First-principles data

crystal  system  theory  remark  Hf 4f7/2 BE (vs. E_vac of the adsorbate-free surface, one-point calibration to experiment) [eV]
hydroxylated monoclinic HfO2(-111), with 2.3 terminal OH and 2.3 bridging OH per nm²  surface Hf atom (bonded to 6 O, and to O of the adsorbate; 1.9 Å below the adsorbate-free surface's top heavy atom; one of 2 alike) beside the adsorbed product of the step Mo(CO)6 → Mo(CO)5* + CO, coverage 0.76 per nm²  r2SCAN ΔSCF on r2SCAN+rVV10 geometries  its lab check passed, but had no case like this; its calibration, in a metal, may not carry over; the product may have lower forms; less sure for a transition metal in a compound  21.50
α-cristobalite SiO2(101) surface with 4.9 single silanol groups per nm²  Hf atom (in Cl2HfO; bonded to O and 2 Cl, and to 2 O of the surface) of the adsorbed product of the step O-HfCl3* + O → O-HfOCl2* + Cl (earlier: HfCl4 binds at O-H and loses Cl as HCl), coverage 0.61 × 10¹⁴ cm⁻²  PBEsol ΔSCF on r2SCAN+rVV10 geometries  its lab check passed, but had no case like this; its calibration, in a metal, may not carry over; the product may have lower forms; less sure, as electrons probably drifted into a level that the hole pulls down; less sure for a transition metal in a compound  22.63